Calculated properties

When Zn2SSe in P3m1 is calculated with MS2, the hole mass (harmonic mean over directions) is 0.417 m_e.

We ran PW91 on C₂SiZr in P3m1 and found that its hole mass (harmonic mean over directions) is 0.847 m_e.

We ran PBEsol on GaInO₃ in Cm (-3% uniaxial strain along [010]) (remark: doubtful) and found that its hole mass (harmonic mean over directions) is 1.880 m_e.

When a two-dimensional structure of ordered GeTe₀.₅Se₀.₅ (-1% uniaxial strain along a shortest lattice vector) is calculated with PBE, the hole mass (harmonic mean over directions) is 0.213 m_e, the energy relative to the unstrained cell is 0.503 meV/atom and the uniaxial stress, positive in tension is -0.339 N/m.

We ran r2SCAN on N₂Na₂Th in P-3 (at 6 GPa) and found that its hole mass (harmonic mean over directions) is 1.069 m_e.

We ran PBE+D3(BJ) on ordered GaP₀.₄As₀.₆ in R3m (+2.25% uniaxial strain along [11-20], other dimensions held) and found that its hole mass (harmonic mean over directions) is 0.113 m_e.

We ran revTPSS on Cl₆LiNb in R-3 and found that its hole mass (harmonic mean over directions) is 1.396 m_e.

We ran vdW-DF-cx on NSc in P6₃/mmc and found that its hole mass (harmonic mean over directions) is 0.333 m_e.

When AlGaIn₄N₆ in P3m1 is calculated with PBE, the hole mass (harmonic mean over directions) is 0.177 m_e.

When MgPb₂SeTe₂ in P-3m1 is calculated with PBE, the hole mass (harmonic mean over directions) is 0.184 m_e, the shear modulus (Hill average) is 23.05 GPa, the Young's modulus (Hill average) is 58.81 GPa, the elastic constant C11 is 71.52 GPa and the elastic constant C12 is 27.34 GPa.

When Lu2YAlO6 in I4/m is calculated with TPSS (remark: doubtful), the hole mass (harmonic mean over directions) is 1.814 m_e.

When GeN₈Si₄Zr in Pm is calculated with GFN1-xTB (tight binding) (remark: doubtful), the hole mass (harmonic mean over directions) is 2.267 m_e.

When Cs2ClI in R-3m is calculated with PBEsol, the hole mass (harmonic mean over directions) is 1.589 m_e, the shear modulus (Hill average) is 5.60 GPa, the Young's modulus (Hill average) is 14.55 GPa, the elastic constant C11 is 19.07 GPa and the elastic constant C12 is 6.93 GPa.

We ran PBE on ScAlO3 in R32 (remark: doubtful) and found that its hole mass (harmonic mean over directions) is 1.797 m_e.

When thortveitite-type O₇Si₂Y₂ (+2% uniaxial strain along [001]) is calculated with r2SCAN (remark: doubtful), the hole mass (harmonic mean over directions) is 2.751 m_e.

We ran RPBE on Al₂BaNb₂O₁₂Pb₃ in I4mm (remark: doubtful) and found that its hole mass (harmonic mean over directions) is 0.932 m_e.